Simulation summary

ZrFe2Cu [R3m] was studied in r2SCAN meta-GGA, where its formation enthalpy equals -0.14 eV/atom.